Simulation summary

crystal; space group; system; method; remark; result
Pca2_1 ZrO2 (001) slab in vacuum (6 cation layers); -; polar axis c, 1×2 cell, with 2 × (OH⁻ added on the positive face and H⁺ added on the negative face), doped with 1 Y for Zr and 1 interstitial H per 53 Å² cell, dopants in the middle layers; r2SCAN on r2SCAN+rVV10 geometries; "not checked against measurements; sensitive to the arrangement of H; its sign can depend on which middle layer the dopants took"; doping-induced change in the vacuum level difference (positive polar surface minus negative polar surface) -0.08 eV
amorphous Ga2O3; -; "Ga atom (neighbours O at 1.77, 1.87, 1.88 and 1.89 Å; nearest metal Ga at 2.79 Å; 7.16 Å from the defect) at an O vacancy holding one H (charge 0; as H on metal; the missing O was bonded to 3 Ga; nearest metals Ga at 2.0 Å, Ga at 2.1 Å, Ga at 2.1 Å, Ga at 3.0 Å and Ga at 3.2 Å)"; r²SCAN; "a learned potential made the glass; this form is never the stable one in HSE06"; "s-orbital spin population in the atom's PAW sphere 0.002 electrons; spin-up minus spin-down p occupancy of the atom's PAW sphere 0.002 electrons; d-projected spin population within the atomic PAW sphere 0.001 electrons"
La2Si2O7 in non-crystalline form; -; reaction Si-O + H2 → Si-H + H-O of one molecule with one Si-O bond, final state for a typical Si–O bond (1.61 Å), Si coordinated by 4 O, leaving O coordinated by 1 Si and 2 La, angles to the bond 100° and 143°; r2SCAN+rVV10; "a learned potential made the glass; other bonds change too; the attacked bond doesn't fully break"; "distance between the attacked Si and the leaving O 1.73 angstrom; Si···H separation of the attacked centre and the guest molecule's attacking atom 1.50 angstrom; interatomic distance between the reacting molecule's attacking H and the migrating H 3.23 angstrom; leaving O–transferred H separation 1.04 angstrom"
amorphous In-Zn oxide (In:Zn = 5:1); -; "O atom (bonded to 3 In; to 4 In without the defect; 2.58 Å from the defect) at an O vacancy holding one H (charge +1; as H on metal; the missing O was bonded to 2 In and 1 Zn; nearest metals Zn at 1.9 Å, In at 2.2 Å, In at 2.6 Å, Zn at 2.7 Å and In at 3.3 Å)"; r²SCAN; "not checked against measurements; a learned potential made the glass; includes a lasting rearrangement of the glass; without the cell's charged background, about 0.2 eV higher per unit of positive charge; with the core hole its sign may differ"; "O 1s binding energy shift in the initial-state approximation, relative to the O mean in the pristine film -0.33 eV; initial-state contribution to the O 1s binding energy shift, referenced to the same atom with no defect present -0.30 eV"
Cl on O's site in amorphous In-Ga-Zn oxide (In:Ga:Zn = 1:4:1); -; at an O site originally bonded to Ga at 1.85 Å, Ga at 1.90 Å, Ga at 2.13 Å, Zn at 2.20 Å; HSE06 (relaxed in HSE06); "a learned potential made the glass; not checked against measurements; one site in one model"; Fermi level, counted upwards from the conduction band minimum, at which the ion takes two electrons and parts into a neutral O vacancy and a distant ion (charge +1) 0.01 eV
amorphous indium gallium oxide with an atomic In:Ga ratio of 2:1; -; "In atom (bonded to 5 O and 1 H; to 6 O without the defect; 2.30 Å from the defect) at an O vacancy holding two H (charge +2; as one H on metal and a hydroxyl; the missing O was bonded to 2 In and 2 Ga; nearest metals Ga at 1.9 Å, In at 2.2 Å, In at 2.3 Å, Ga at 3.3 Å and Ga at 3.5 Å)"; r²SCAN; "such values missed their lab check, which had only other elements; a learned potential made the glass"; "C_Q(¹¹⁵In) 365 MHz; electric-field-gradient (EFG) asymmetry η 0.76"
amorphous indium zinc oxide (In:Zn = 1:3 in atomic ratio) with interstitial oxygen; -; site average; HSE06 (relaxed in HSE06); "a learned potential made the glass; not checked against measurements; it may sooner change its charge at most sites; a lower hop is often missed"; lowest single-hop barrier (charge 0, the O-O bond passes to another pair of O) 1.45 eV
reaction HI* → H* + I* on Ru(0001) precovered with 1.3 cod per nm²; -; 1.59 nm² cell, cod: 1,5-cyclooctadiene; harmonic transition-state theory on rev-vdW-DF2; "this method missed its lab check on clean surfaces' barriers; the saddle is mainly another motion than the bond's breaking"; "log10 of the forward rate constant in s⁻¹ at 200 °C 11.2; log10 of the forward rate constant in s⁻¹ at 300 °C 11.5; log10 of the forward rate constant in s⁻¹ at 400 °C 11.8; log10 of the site-normalized backward rate constant in s⁻¹ at unit coverages, 300 °C -8.4"
diamond cubic elemental silicon; -; Sn at a substitutional site adjacent to an interstitial C atom, charge -1, Cs symmetry, atom: the defect's C, with 3 Si as neighbours; r²SCAN; the defect has a further local mode, which wasn't calculated; "Einstein wavenumber ν̃_E in the stiffest direction with the remaining atoms held fixed 945 cm-1; single-atom vibrational frequency along the axis of intermediate stiffness with all other atoms frozen 756 cm-1; Einstein-oscillator wavenumber ν̃_E for one atom vibrating along its axis of smallest force constant in an otherwise rigid lattice 210 cm-1"
C(100)-(2×1):H diamond with one H per dimer C; -; etch step (*C)2(*CH)CH + HF(g) → (*C)2CHF + *CH2 (HF breaking the C-C dimer bond), A_cell = 1.01 nm²; r2SCAN+rVV10; -; "C-F distance at the transition state (a bond that the reaction forms) 2.31 Å; C-H distance at the transition state (a bond that the reaction forms) 1.14 Å; fluorine–hydrogen separation in the transition state for the bond that breaks 1.71 angstrom; TS bond distance of the C–C bond cleaved in the reaction 2.49 angstrom; lower bound for the imaginary wavenumber at the transition state 220 cm-1"
additional zinc atom in the amorphous Ru80P20 matrix; -; initial guess: largest voids, structure relaxed, mean across sites; r²SCAN; a learned potential made the glass; "Bader charge of Zn at rest 0.40 e; volume enclosed by the zero-flux surfaces around Zn at its equilibrium site 10.0 Å^3; magnetic moment of Zn at rest 0 μ_B; shortest Zn–X distance (X = any atom), relaxed geometry 2.43 angstrom"
bare amorphous Al2O3; -; "surface Al atom (bonded to 3 O, and to C of the adsorbate; 0.1 Å below the adsorbate-free surface's top heavy atom) beside intact adsorbed AlMe3, coverage 0.90 per nm²"; PBEsol ΔSCF on r2SCAN+rVV10 geometries; "its lab check passed, but had no case like this; one small patch, and a learned potential made the glass; at best metastable, as a reacted form is lower"; Al 2p3/2 core-level shift with respect to the substrate line -0.42 eV
short-circuited CoAl(110)/Hf0.5Zr0.5O2(001)/CoAl(110) capacitor with a ferroelectric Pca2_1 film; -; 8 cation planes in the ordered alloy film, lattice mismatch taken up by straining the CsCl-type CoAl, sharp-interface monodomain model, polarization relative to the cubic fluorite parent; RPBE on r2SCAN+rVV10 geometries; "the same calculation in r2SCAN+rVV10 missed its lab check; the electrode is strained by up to 6.9%; sensitive to spin; includes any change in the interface's bonding"; n-type SBH difference between polarization states (away from minus toward the electrode) -1.12 eV
InGaZnO4 (R3m) with V on 11.1% of the Zn sites (1.4×10²¹ cm⁻³); -; crystal with Ga and Zn in separate layers, periodic array of neutral dopants, at the undoped r2SCAN lattice, no spin-orbit coupling; HSE06 on r2SCAN geometries; not checked against measurements; "calculated VBM-referenced mean energy of the in-gap impurity band (IB) for majority spin 1.51 eV; calculated low-energy edge of the spin-majority impurity band (IB) in the forbidden gap, measured from the VB top 1.50 eV; calculated top of the spin-up (majority) in-gap impurity band, referenced to the valence band top 1.53 eV; electron filling of the in-gap majority-spin dopant band 100 %; proportion of the impurity-induced majority-spin gap states residing on vanadium 77 %; contribution of the atoms neighboring V to the majority-spin in-gap impurity band 14 %"
(0001) surface of β-Si3N4 terminated by F (6.0 nm⁻²) and NH (6.0 nm⁻²); -; etch step (*N)2(*NH)SiF + COF2(g) → (*N)2SiF2 + *NH(COF) (COF2 breaking the Si-N back bond (to *NH)), A_cell = 1.50 nm²; r2SCAN+rVV10; one edge is a state of the slab's back; "calculated pre-reaction bandgap of the thin slab with surface states 4.59 eV; calculated transition-state bandgap of the thin slab with surface states 4.59 eV; calculated E_gap (thin slab, incl. surface states, products adsorbed) 4.61 eV"
clean Ag(111); -; ordered monolayer of the phosphonic acid C10H6F17O3P (R-PO(OH)2 → RPO3* + H2, R = 1H,1H,2H,2H-perfluorodecyl); BEEF-vdW on rev-vdW-DF2 geometries; this kind of calculation missed its lab check; molecular areal density of lowest energy per molecule (candidates 2.32, 2.78 and 3.47) 3.47 molecules/nm²
bare monoclinic-phase ZrO2 (-111) substrate; -; "surface Zr atom (bonded to 6 O, and to N of the adsorbate; 0.8 Å below the adsorbate-free surface's top heavy atom; one of 2 alike) beside intact adsorbed Zr(NMe2)4, 0.75 nm⁻² coverage"; r2SCAN on r2SCAN+rVV10 geometries; at best metastable, as a reacted form is lower; "ground-state QTAIM charge of Zr 2.63 e; Bader atomic charge q(Zr) in the core-hole final state, hole charge counted 2.65 e; range of initial-state Zr 3d5/2 core-level shifts among like atoms (max − min) 0.14 eV"
aqueous acid attack by H3O⁺ on cluster-modeled InAs (In(OH)2(H2O)-AsH2) with hydrolytic In-As bond rupture; -; cluster-continuum, 1 added explicit waters, etchant at 1 M, hydrolysis path; PBE0-D3(BJ)/SMD//B3LYP-D4; "this method missed its lab check; in ωB97M-V/SMD it lies below a neighboring minimum, so is no barrier from that side; includes the metal's uptake of water; the metal may hold too few waters; with so few waters the separated reactants lie too high, so the etchant seems too reactive"; Gibbs free energy of TS2 (In–As bond cleavage) relative to the separated reactants at 25 °C 21.3 kJ/mol
the aqueous conversion of [Mn(C2H4NO2)2(H2O)2] (distorted octahedral, sextet, ligand bound by 2 amine N and 2 carboxyl O) to [Mn(C2H4NO2)2(H2O)3] (octahedral, sextet, ligand bound by 1 amine N and 2 carboxyl O); -; "balanced by liquid water; ligand, in any protonation state: glycinate"; PBE0-D3(BJ)/SMD//B3LYP-D4 with no outer waters; not checked against measurements; standard free energy change ΔG° at 25 °C 17.9 kJ/mol
zinc- and zirconium-codoped wurtzite GaN, with 8.33% and 8.33% of cation sites occupied, respectively; -; (0001) film, +2% biaxial strain, Ga40Zn4Zr4N48 SQS cell, homogeneous polarization switching via the h-BN-like structure; r2SCAN+rVV10; not checked against measurements; "barrier height for polarization switching 357.2 meV per formula unit; energy difference between the reversed and initial states at fixed dopant positions -1.7 meV per formula unit; Ps = ΔP/2 along the c axis 118.3 μC cm⁻²"
the aqueous cleavage of the Ge-Ge bond of Ge(GeH3)3-GeH3 (a cluster model of germanium) by NH2O⁻; -; 3 further explicit waters, etchant at 1 mol/L, direct path with no adduct; ωB97M-V/SMD//B3LYP-D4; "this method missed its lab check; no saddle was found, so a constrained structure stands in for it"; electronic energy of the first transition state relative to the separated reactants (Ge-O forms and Ge-Ge breaks) 37.7 kJ/mol
amorphous indium zinc oxide with an atomic In:Zn ratio of 1:2; -; "Zn atom (bonded to 4 O; to 5 O without the defect; 2.44 Å from the defect) at an O vacancy (charge 0; the missing O was bonded to 2 In and 2 Zn; nearest metals In at 1.7 Å, Zn at 2.1 Å, Zn at 2.4 Å, In at 2.6 Å and Zn at 3.2 Å)"; r²SCAN; "not checked against measurements; a learned potential made the glass; it may ionize in a larger cell; with the core hole its sign may differ"; "Zn 1s binding energy shift in the initial-state approximation, relative to the Zn mean in the pristine film 0.40 eV; initial-state contribution to the Zn 1s binding energy shift, referenced to the same atom with no defect present 0.58 eV"
vanadium disilicide; P6222, hexagonal; interstitial F diffusion, slowest diffusion direction, parallel to the (001) plane; r2SCAN + harmonic transition-state theory; "not checked against measurements; most of the impurity would be trapped at vacancies, so a measured diffusivity would be lower; reaching this path from the most stable site may cost more"; "log10 diffusivity (m²/s, T = 100 °C) -14.1; log10 diffusivity (m²/s, T = 400 °C) -10.7; log10 diffusivity (m²/s, T = 800 °C) -9.1; apparent activation energy of the diffusion coefficient at 400 °C 0.56 eV; log10 of the diffusion pre-exponential factor D0 (m²/s) at 400 °C -6.5"
gas-phase protolysis Ti(N(CH3)2)4 + (CH3)3CNH2 → Ti((CH3)3CNH)(N(CH3)2)3 + HN(CH3)2; -; -; transition-state theory with Eckart tunneling on ωB97M-V//ωB97X-D3(BJ); this method missed its lab check on rates; "decadic logarithm of the reaction rate constant in cm³ per molecule per second at 100 °C in the high-pressure limit -23.4; decadic logarithm of the reaction rate constant in cm³ per molecule per second at 200 °C in the high-pressure limit -21.9; decadic logarithm of the reaction rate constant in cm³ per molecule per second at 300 °C in the high-pressure limit -20.9; decadic logarithm of the reaction rate constant in cm³ per molecule per second at 400 °C in the high-pressure limit -20.2"